Relaxed structures from a DFT study of Ni on Ga's site at the As core of the perfect 60° dislocation in GaAs (F-43m)

They can include metastable forms and reference structures, such as a clean host or a free molecule. Learned potentials proposed many of the starting structures, and made any amorphous part.

The defect in the dipole's cell (As288Ga287Ni, net moment 1 μB), relaxed in r2SCAN:
576
Lattice="18.9511 -19.7375 -0.8986 22.6495 19.7375 0.508 0 0 16.0337" pbc="T T T"
As 24.828 -0.43 -0.213
As 16.032 -3.76 0.03
As 23.021 -3.707 0.02
Ga 18.285 -2.89 -0.027
Ga 25.326 -2.868 0.024
Ga 23.185 -6.17 0.145
As 20.644 -16.861 0.202
Ga 23.022 -16.022 0.201
As 23.188 -13.555 0.233
As 25.607 -10.269 0.234
Ga 20.931 -9.453 0.221
As 20.881 -6.993 0.163
As 27.961 -6.92 0.213
Ga 16.263 -6.196 0.211
As 30.339 -3.434 0.194
Ga 11.654 -3.106 0.247
Ga 16.124 -16.044 0.264
As 16.281 -13.593 0.322
Ga 25.55 -12.758 0.258
Ga 18.581 -12.743 0.261
As 18.628 -10.288 0.262
Ga 27.954 -9.439 0.282
Ga 30.301 -5.992 0.279
Ga 14.071 -9.492 0.373
As 14.018 -7.074 0.376
As 11.164 -0.724 0.38
As 11.782 -10.28 0.504
Ga 32.876 -2.738 0.496
Ga 9.473 -6.362 0.615
As 7.161 -7.047 0.722
As 9.463 -3.98 0.748
As 40.42 -0.44 0.653
As 33.498 -0.316 0.738
Ga 35.908 0.447 0.691
As 36.459 2.869 0.836
Ga 5.164 -2.85 0.879
Ga 1.19 0.441 1.028
Ga 32.138 3.975 1.008
Ga 34.444 7.051 0.957
As 5.726 -0.435 1.059
Ga 8.161 0.355 1.057
As 8.826 2.765 1.149
As 29.903 3.115 1.146
As 32.131 6.364 1.059
Ga 27.561 7.079 1.243
Ga 29.815 10.285 1.164
Ga 11.355 3.462 1.304
As 11.316 6.009 1.272
Ga 13.653 6.925 1.343
As 13.658 9.446 1.286
As 27.522 9.498 1.258
Ga 25.336 13.591 1.339
Ga 25.443 3.744 1.418
As 18.406 6.153 1.419
As 25.313 6.189 1.357
Ga 20.713 6.983 1.411
As 20.672 9.444 1.381
Ga 16.003 10.272 1.356
Ga 22.977 10.282 1.353
As 23.031 12.738 1.38
As 16.064 12.76 1.359
Ga 18.424 13.556 1.399
As 25.498 16.043 1.419
As 16.253 2.835 1.488
As 23.208 2.86 1.514
Ga 18.555 3.687 1.508
As 18.619 16.02 1.458
Ga 20.994 16.861 1.462
As 14.446 -0.535 1.619
Ga 16.678 0.387 1.698
Ga 23.613 0.421 1.744
As 21.353 -0.439 1.766
As 28.277 -0.355 1.781
As 19.494 -3.718 2.001
Ga 14.918 -2.944 2.049
Ga 21.775 -2.882 1.979
As 26.61 -3.655 2.069
Ga 28.953 -2.769 2.128
Ga 30.27 0.91 2.071
Ga 19.534 -16.024 2.214
Ga 22.038 -12.732 2.237
As 22.096 -10.268 2.226
Ga 24.424 -9.449 2.227
As 17.421 -7.013 2.216
As 24.393 -6.974 2.164
Ga 19.696 -6.171 2.153
Ga 26.72 -6.136 2.193
As 17.2 -16.89 2.254
As 19.711 -13.566 2.257
Ga 15.185 -12.74 2.338
As 29.119 -10.321 2.307
Ga 17.484 -9.461 2.267
As 31.477 -6.888 2.315
As 12.733 -3.871 2.299
As 15.205 -10.309 2.36
Ga 12.873 -6.279 2.39
Ga 10.64 -9.515 2.536
Ga 33.854 -6.122 2.459
As 34.013 -3.637 2.508
As 10.61 -7.118 2.595
Ga 36.449 -2.862 2.569
As 36.963 -0.431 2.683
Ga 39.346 0.417 2.667
Ga 6.076 -6.204 2.751
Ga 8.465 -3.088 2.797
Ga 32.571 0.734 2.787
As 6.161 -3.773 2.851
Ga 35.463 3.793 2.86
As 35.539 6.215 2.94
As 2.249 -0.416 3.026
Ga 4.621 0.442 3.038
As 33.172 3.09 2.981
As 9.047 -0.718 3.095
As 5.199 2.866 3.099
Ga 7.647 3.629 3.146
Ga 30.997 7.12 3.088
As 30.965 9.52 3.145
Ga 28.76 3.908 3.168
As 7.756 6.12 3.167
As 28.718 6.315 3.229
As 12.665 2.703 3.348
Ga 10.137 6.886 3.256
Ga 12.487 10.318 3.269
Ga 26.395 10.308 3.279
As 26.427 12.744 3.327
As 26.597 2.916 3.427
As 14.878 6.121 3.371
As 21.882 6.16 3.42
Ga 17.206 6.965 3.41
Ga 24.161 7.008 3.366
As 17.179 9.442 3.369
As 24.114 9.457 3.35
Ga 19.509 10.262 3.385
As 19.571 12.728 3.4
Ga 21.901 13.561 3.394
Ga 24.424 16.887 3.437
Ga 13.145 0.238 3.514
As 19.764 2.858 3.537
Ga 14.987 3.635 3.45
Ga 22.038 3.704 3.503
As 22.091 16.019 3.458
As 17.89 -0.447 3.75
Ga 20.152 0.411 3.736
Ga 27.043 0.5 3.73
As 24.822 -0.431 3.788
As 23.013 -3.707 4.011
Ga 18.332 -2.884 3.995
Ga 25.319 -2.869 4.022
Ga 23.181 -6.17 4.149
As 16.095 -3.755 4.068
As 20.64 -16.862 4.21
Ga 23.018 -16.021 4.205
As 23.187 -13.555 4.24
As 25.607 -10.269 4.242
Ga 20.928 -9.452 4.226
As 20.877 -6.991 4.164
As 27.961 -6.921 4.222
Ga 16.268 -6.197 4.221
As 30.339 -3.435 4.204
Ga 16.124 -16.042 4.272
As 16.278 -13.589 4.329
Ga 25.549 -12.758 4.262
Ga 18.58 -12.744 4.267
As 18.626 -10.288 4.265
Ga 27.954 -9.441 4.29
Ga 30.301 -5.993 4.288
Ga 11.639 -3.05 4.345
Ga 14.076 -9.5 4.377
As 14.021 -7.082 4.368
As 11.13 -0.677 4.421
As 11.784 -10.285 4.519
Ga 32.876 -2.737 4.506
Ga 9.476 -6.365 4.632
As 7.163 -7.048 4.732
As 40.412 -0.441 4.663
As 33.501 -0.315 4.748
Ga 35.912 0.448 4.702
As 9.464 -3.984 4.762
As 36.458 2.872 4.846
Ga 5.165 -2.862 4.881
As 5.645 -0.438 5.045
Ga 1.177 0.442 5.037
Ga 32.138 3.973 5.017
Ga 34.444 7.048 4.968
Ga 8.051 0.31 5.061
As 8.799 2.725 5.147
As 32.132 6.361 5.068
As 29.902 3.113 5.154
Ga 29.816 10.283 5.172
Ga 11.336 3.42 5.308
As 11.313 5.983 5.283
Ga 27.563 7.079 5.251
As 13.656 9.439 5.294
As 27.524 9.498 5.267
Ga 25.331 13.586 5.348
Ga 25.446 3.746 5.426
As 18.403 6.149 5.428
As 25.315 6.19 5.366
Ga 13.646 6.916 5.351
Ga 20.71 6.981 5.42
As 20.669 9.442 5.39
Ga 16 10.268 5.365
Ga 22.974 10.28 5.363
As 23.026 12.735 5.389
As 16.062 12.757 5.367
Ga 18.423 13.554 5.408
As 25.498 16.036 5.424
As 16.248 2.828 5.497
As 23.212 2.863 5.522
Ga 18.552 3.684 5.517
As 18.616 16.019 5.467
Ga 20.99 16.859 5.472
As 14.414 -0.539 5.669
Ga 16.66 0.377 5.714
As 21.37 -0.439 5.772
As 28.273 -0.356 5.787
Ga 23.624 0.425 5.751
As 19.537 -3.717 6.013
Ga 21.807 -2.88 5.989
As 26.602 -3.655 6.074
Ga 14.944 -2.938 6.064
Ga 28.947 -2.769 6.133
Ga 30.268 0.907 6.076
Ga 19.536 -16.025 6.224
Ga 22.038 -12.732 6.245
As 22.094 -10.267 6.233
Ga 24.422 -9.449 6.234
As 17.43 -7.019 6.221
As 24.39 -6.973 6.17
Ga 19.705 -6.172 6.16
Ga 26.716 -6.135 6.199
As 17.201 -16.889 6.263
As 19.71 -13.566 6.265
Ga 15.185 -12.737 6.347
As 29.118 -10.325 6.314
Ga 17.488 -9.464 6.274
As 31.476 -6.89 6.324
As 12.775 -3.904 6.309
As 15.206 -10.305 6.369
Ga 12.883 -6.308 6.388
Ga 33.853 -6.124 6.467
As 34.013 -3.638 6.517
Ga 10.641 -9.514 6.55
As 10.611 -7.116 6.613
Ga 36.449 -2.863 6.579
As 36.967 -0.432 6.694
Ga 39.351 0.417 6.682
Ga 6.08 -6.204 6.762
Ga 8.475 -3.059 6.816
Ga 32.57 0.735 6.796
As 6.174 -3.774 6.857
Ga 35.461 3.796 6.872
As 2.233 -0.415 7.037
Ga 4.592 0.445 7.045
As 33.17 3.091 6.992
As 35.538 6.219 6.954
As 9.033 -0.697 7.061
As 5.191 2.865 7.104
Ga 7.64 3.628 7.134
Ga 30.998 7.12 7.097
Ga 28.761 3.909 7.177
As 7.752 6.117 7.171
As 28.719 6.315 7.237
As 30.967 9.519 7.154
Ga 10.134 6.88 7.258
Ga 12.486 10.314 7.277
Ga 26.397 10.309 7.288
As 26.43 12.744 7.335
As 12.662 2.671 7.375
As 26.599 2.917 7.436
As 14.874 6.114 7.378
As 21.884 6.163 7.429
Ga 17.204 6.962 7.418
Ga 24.164 7.01 7.375
As 17.178 9.44 7.378
As 24.115 9.458 7.359
Ga 19.508 10.261 7.394
As 19.57 12.727 7.409
Ga 21.9 13.561 7.404
Ga 24.426 16.885 7.442
As 19.768 2.861 7.545
Ga 14.984 3.627 7.461
Ga 22.042 3.707 7.511
As 22.092 16.018 7.466
Ga 13.27 0.239 7.681
Ga 20.171 0.415 7.737
Ga 27.045 0.501 7.74
As 17.915 -0.444 7.751
As 24.826 -0.431 7.798
As 16.153 -3.762 8.05
As 23.018 -3.706 8.03
Ga 18.374 -2.878 7.998
Ga 25.323 -2.868 8.036
As 20.642 -16.861 8.222
Ga 23.02 -16.024 8.215
As 23.187 -13.557 8.25
As 25.605 -10.271 8.25
Ga 20.929 -9.452 8.235
As 20.878 -6.991 8.175
As 27.958 -6.92 8.229
Ga 16.28 -6.204 8.225
Ga 23.183 -6.169 8.159
As 30.335 -3.434 8.21
Ga 16.125 -16.042 8.28
As 16.28 -13.59 8.335
Ga 25.549 -12.761 8.269
Ga 18.582 -12.743 8.276
As 18.627 -10.288 8.275
Ga 27.952 -9.44 8.295
Ga 30.299 -5.992 8.295
Ga 14.079 -9.49 8.389
As 14.029 -7.072 8.383
Ga 11.751 -3.205 8.405
As 11.786 -10.269 8.537
Ga 32.875 -2.737 8.513
As 11.236 -0.832 8.484
As 7.17 -7.047 8.741
Ga 9.482 -6.353 8.658
As 40.422 -0.44 8.68
Ga 35.912 0.447 8.71
As 9.489 -3.97 8.779
As 33.5 -0.316 8.756
Ga 5.173 -2.858 8.879
As 36.46 2.869 8.853
As 5.643 -0.428 9.042
Ga 8.034 0.335 9
Ga 32.139 3.979 9.029
Ga 34.445 7.06 8.982
Ga 1.192 0.441 9.063
As 8.788 2.736 9.145
As 32.133 6.369 9.08
As 29.902 3.121 9.166
Ga 29.82 10.285 9.181
Ga 11.323 3.426 9.311
As 11.309 5.984 9.29
Ga 27.565 7.081 9.26
As 13.655 9.435 9.303
As 27.527 9.5 9.276
Ga 25.447 3.747 9.435
As 18.409 6.158 9.436
As 25.317 6.192 9.375
Ga 13.645 6.91 9.358
Ga 20.715 6.987 9.428
As 20.672 9.447 9.399
Ga 15.999 10.265 9.374
Ga 22.978 10.283 9.371
As 23.031 12.739 9.398
As 16.062 12.755 9.376
Ga 18.423 13.554 9.417
Ga 25.337 13.59 9.356
As 25.504 16.042 9.431
As 16.264 2.836 9.504
As 23.213 2.863 9.53
Ga 18.563 3.696 9.526
As 18.618 16.019 9.476
Ga 20.994 16.86 9.482
As 14.542 -0.522 9.725
Ga 16.757 0.401 9.74
As 21.37 -0.438 9.785
As 28.275 -0.353 9.797
Ga 23.624 0.424 9.761
As 19.528 -3.717 10.04
Ga 15.028 -2.952 10.036
Ga 21.801 -2.88 10.008
As 26.606 -3.654 10.086
Ga 28.95 -2.767 10.143
Ga 30.268 0.913 10.085
Ga 19.536 -16.023 10.235
As 22.094 -10.267 10.243
Ga 24.422 -9.449 10.243
As 17.43 -7.017 10.234
As 24.39 -6.973 10.18
Ga 19.705 -6.172 10.171
Ga 26.717 -6.135 10.208
As 17.201 -16.887 10.272
As 19.71 -13.565 10.275
Ga 22.038 -12.732 10.254
As 29.117 -10.319 10.32
Ga 17.489 -9.463 10.285
As 31.476 -6.888 10.33
Ga 15.187 -12.739 10.353
As 15.21 -10.31 10.377
Ga 12.928 -6.288 10.431
As 12.894 -3.888 10.421
Ga 33.853 -6.123 10.475
As 34.013 -3.637 10.524
Ga 10.648 -9.474 10.569
As 10.64 -7.069 10.639
Ga 36.45 -2.862 10.586
As 36.966 -0.432 10.703
Ga 39.35 0.418 10.692
Ga 6.075 -6.218 10.77
Ga 8.444 -3.092 10.833
Ga 32.569 0.734 10.803
As 6.148 -3.793 10.866
Ga 35.463 3.793 10.877
As 8.85 -0.676 11.045
As 33.172 3.089 10.998
As 35.541 6.215 10.958
As 11.223 -1.205 11.061
As 2.273 -0.415 11.06
Ga 4.654 0.441 11.083
As 5.2 2.869 11.119
Ga 7.642 3.627 11.144
Ga 31.003 7.135 11.109
Ga 28.763 3.918 11.188
As 7.754 6.118 11.182
As 28.725 6.326 11.247
As 30.979 9.539 11.165
Ga 10.132 6.889 11.263
Ga 12.487 10.317 11.284
Ga 26.398 10.307 11.297
As 26.427 12.739 11.345
As 12.632 2.672 11.39
As 26.601 2.922 11.446
As 14.868 6.099 11.386
As 21.886 6.163 11.437
Ga 17.2 6.954 11.427
Ga 24.165 7.011 11.383
As 17.175 9.434 11.387
As 24.116 9.458 11.368
Ga 19.506 10.259 11.403
As 19.57 12.726 11.418
Ga 21.901 13.562 11.412
Ga 14.983 3.605 11.47
Ga 22.045 3.708 11.52
As 22.097 16.02 11.474
Ga 24.433 16.889 11.452
Ga 13.175 0.236 11.622
As 19.772 2.86 11.553
Ga 27.046 0.505 11.749
As 17.937 -0.449 11.783
As 24.827 -0.428 11.809
Ga 20.186 0.416 11.762
As 23.019 -3.705 12.044
Ga 18.36 -2.887 12.037
Ga 25.324 -2.866 12.047
As 16.128 -3.761 12.094
As 20.645 -16.86 12.231
Ga 23.023 -16.022 12.229
Ga 20.929 -9.451 12.245
As 20.879 -6.991 12.186
As 27.959 -6.919 12.238
Ga 16.28 -6.203 12.242
Ga 23.183 -6.169 12.169
As 30.337 -3.434 12.219
Ni 11.67 -3.125 12.202
Ga 16.124 -16.04 12.289
As 16.279 -13.588 12.346
As 23.188 -13.555 12.259
Ga 25.549 -12.76 12.28
Ga 18.581 -12.741 12.286
As 18.627 -10.286 12.286
As 25.606 -10.27 12.259
Ga 27.952 -9.439 12.304
Ga 30.3 -5.992 12.303
Ga 14.088 -9.511 12.403
As 14.043 -7.104 12.414
As 11.791 -10.284 12.535
Ga 32.875 -2.737 12.522
As 7.226 -6.975 12.749
Ga 9.541 -6.195 12.668
As 40.426 -0.439 12.685
Ga 35.909 0.448 12.717
As 9.596 -3.767 12.826
As 33.498 -0.316 12.763
Ga 5.178 -2.854 12.893
As 36.46 2.87 12.861
Ga 32.138 3.974 13.034
Ga 34.445 7.05 12.983
As 5.753 -0.432 13.078
Ga 1.198 0.441 13.067
Ga 8.187 0.38 13.12
As 32.133 6.363 13.086
As 8.823 2.782 13.171
As 29.902 3.116 13.172
Ga 29.85 10.34 13.19
Ga 11.353 3.477 13.346
As 11.314 6.014 13.297
Ga 27.577 7.104 13.268
As 13.658 9.443 13.309
As 27.552 9.53 13.283
Ga 25.452 3.757 13.444
As 18.404 6.148 13.444
As 25.327 6.205 13.382
Ga 13.655 6.922 13.367
Ga 20.711 6.981 13.436
As 20.67 9.443 13.407
Ga 16.003 10.27 13.381
Ga 22.976 10.282 13.379
As 23.031 12.739 13.406
As 16.064 12.759 13.384
Ga 18.425 13.556 13.424
Ga 25.336 13.593 13.364
As 25.506 16.047 13.441
As 16.25 2.825 13.514
As 23.218 2.868 13.54
Ga 18.556 3.682 13.531
As 18.62 16.02 13.483
Ga 20.996 16.862 13.489
As 14.419 -0.556 13.654
Ga 16.662 0.377 13.71
As 21.38 -0.437 13.802
As 28.274 -0.354 13.807
Ga 23.632 0.429 13.775
Ga 14.82 -2.992 14.01
Ga 21.804 -2.879 14.024
As 19.531 -3.721 14.059
As 26.606 -3.655 14.096
Ga 30.268 0.909 14.095
Ga 19.536 -16.022 14.242
As 17.431 -7.017 14.249
As 24.391 -6.974 14.189
Ga 19.706 -6.175 14.185
Ga 26.718 -6.136 14.218
As 12.607 -3.92 14.156
Ga 28.95 -2.768 14.152
As 17.201 -16.888 14.279
As 19.71 -13.564 14.283
Ga 22.038 -12.731 14.264
As 22.095 -10.266 14.252
As 29.118 -10.315 14.33
Ga 17.489 -9.462 14.297
Ga 24.423 -9.449 14.253
As 31.477 -6.887 14.339
Ga 15.187 -12.742 14.368
As 15.211 -10.313 14.397
Ga 12.885 -6.293 14.419
Ga 33.854 -6.122 14.483
As 34.013 -3.637 14.532
Ga 10.634 -9.51 14.554
As 10.614 -7.114 14.618
Ga 36.45 -2.862 14.594
As 36.964 -0.431 14.709
Ga 39.346 0.418 14.695
Ga 6.082 -6.199 14.773
Ga 8.434 -3.068 14.841
Ga 32.569 0.734 14.811
As 6.143 -3.769 14.883
Ga 35.462 3.793 14.886
As 33.171 3.089 15.006
As 35.54 6.215 14.966
As 9.08 -0.714 15.112
As 2.283 -0.414 15.059
Ga 4.671 0.435 15.083
As 5.206 2.868 15.128
Ga 30.996 7.122 15.111
Ga 7.647 3.637 15.176
Ga 28.76 3.911 15.193
As 7.756 6.125 15.194
As 30.964 9.523 15.17
As 28.718 6.318 15.255
Ga 10.135 6.896 15.281
Ga 12.489 10.319 15.293
Ga 26.4 10.313 15.301
As 12.669 2.712 15.381
As 14.88 6.123 15.396
As 21.883 6.16 15.444
Ga 17.208 6.967 15.435
Ga 24.163 7.01 15.39
As 17.181 9.444 15.394
As 24.118 9.459 15.374
Ga 19.51 10.264 15.411
As 19.573 12.73 15.426
As 26.433 12.747 15.35
Ga 21.903 13.564 15.42
As 26.599 2.918 15.454
Ga 14.992 3.638 15.477
Ga 22.038 3.703 15.527
As 22.098 16.022 15.482
Ga 24.434 16.891 15.461
Ga 13.16 0.249 15.552
As 19.763 2.855 15.561
As 17.883 -0.449 15.761
Ga 20.149 0.406 15.753
Ga 27.046 0.502 15.761
